Simulation summary

1. CuBe3 in P63/mmc: anisotropic Eliashberg theory in r²SCAN Tc (anisotropic Eliashberg, r2SCAN) 1.3 K
2. LiAl7 in Fm-3m: anisotropic Eliashberg theory in r²SCAN Tc (anisotropic Eliashberg, r2SCAN) 0.7 K
3. LaI in P63/mmc: anisotropic Eliashberg theory in r²SCAN Tc (anisotropic Eliashberg, r2SCAN) 0.0 K
4. trititanium aluminide in P63/mmc: anisotropic Eliashberg theory in r²SCAN Tc (anisotropic Eliashberg, r2SCAN) 0.0 K
5. Sc3PbC in Pm-3m: anisotropic Eliashberg theory in r²SCAN Tc (anisotropic Eliashberg, r2SCAN) 0.0 K
6. ZrHCl in R-3m: anisotropic Eliashberg theory in r²SCAN Tc (anisotropic Eliashberg, r2SCAN) 3.5 K
7. Sc2ZrS4 in Cmmm: anisotropic Eliashberg theory in r²SCAN Tc (anisotropic Eliashberg, r2SCAN) 3.3 K
8. Cs2AgGeBr4Cl2 in I4/mmm: anisotropic Eliashberg theory in r²SCAN Tc (anisotropic Eliashberg, r2SCAN) 7.2 K
9. TiRuRhIn in P4/nmm: anisotropic Eliashberg theory in r²SCAN Tc (anisotropic Eliashberg, r2SCAN) 0.0 K
10. NaInPb6 in P-6m2: anisotropic Eliashberg theory in r²SCAN Tc (anisotropic Eliashberg, r2SCAN) 5.9 K
11. ThRh2Ge2 in I4/mmm: anisotropic Eliashberg theory in r²SCAN Tc (anisotropic Eliashberg, r2SCAN) 1.2 K
12. Mg2IrH2 in Cmcm: anisotropic Eliashberg theory in r²SCAN Tc (anisotropic Eliashberg, r2SCAN) 0.0 K
13. Hf2CN in R-3m: anisotropic Eliashberg theory in r²SCAN Tc (anisotropic Eliashberg, r2SCAN) 1.4 K
14. Ti2InC in P63/mmc: anisotropic Eliashberg theory in r²SCAN Tc (anisotropic Eliashberg, r2SCAN) 0.0 K [experimental value: superconducting temperature = 3.1 K]
15. YScS2 in Fd-3m: anisotropic Eliashberg theory in r²SCAN Tc (anisotropic Eliashberg, r2SCAN) 6.2 K
16. Ti5AlC3H in P3m1: anisotropic Eliashberg theory in r²SCAN Tc (anisotropic Eliashberg, r2SCAN) 0.7 K
17. CoCuBe2 in P4/mmm: anisotropic Eliashberg theory in r²SCAN Tc (anisotropic Eliashberg, r2SCAN) 0.0 K
18. Ti4Tc in I4/m: anisotropic Eliashberg theory in r²SCAN Tc (anisotropic Eliashberg, r2SCAN) 9.1 K
19. NaPt3O4 in Pm-3n: anisotropic Eliashberg theory in r²SCAN Tc (anisotropic Eliashberg, r2SCAN) 0.0 K
20. Y2TcH6 in Fm-3m: anisotropic Eliashberg theory in r²SCAN Tc (anisotropic Eliashberg, r2SCAN) 20.4 K
21. Nb2W in Cmme: anisotropic Eliashberg theory in r²SCAN Tc (anisotropic Eliashberg, r2SCAN) 10.0 K
22. Na2AgSn in F-43m: anisotropic Eliashberg theory in r²SCAN Tc (anisotropic Eliashberg, r2SCAN) 0.3 K
23. LiMgPdSi in F-43m: anisotropic Eliashberg theory in r²SCAN Tc (anisotropic Eliashberg, r2SCAN) 0.6 K
24. ZrInH in P-6m2: anisotropic Eliashberg theory in r²SCAN Tc (anisotropic Eliashberg, r2SCAN) 0.2 K
25. Sc4Se3S in R-3m: anisotropic Eliashberg theory in r²SCAN Tc (anisotropic Eliashberg, r2SCAN) 3.4 K
26. CaCuH3 in Pm-3m: anisotropic Eliashberg theory in r²SCAN Tc (anisotropic Eliashberg, r2SCAN) 0.0 K
27. SrPdSi3 in I4mm: anisotropic Eliashberg theory in r²SCAN Tc (anisotropic Eliashberg, r2SCAN) 3.0 K
28. SrAcTl2 in Amm2: anisotropic Eliashberg theory in r²SCAN Tc (anisotropic Eliashberg, r2SCAN) 0.7 K
29. Ti2TcIn in P4/mmm: anisotropic Eliashberg theory in r²SCAN Tc (anisotropic Eliashberg, r2SCAN) 0.0 K
30. TcRu2Si2 in I4mm: anisotropic Eliashberg theory in r²SCAN Tc (anisotropic Eliashberg, r2SCAN) 6.0 K
31. PbNbS2 in P-6m2: anisotropic Eliashberg theory in r²SCAN Tc (anisotropic Eliashberg, r2SCAN) 0.3 K
32. Li2MgGa in F-43m: anisotropic Eliashberg theory in r²SCAN Tc (anisotropic Eliashberg, r2SCAN) 0.1 K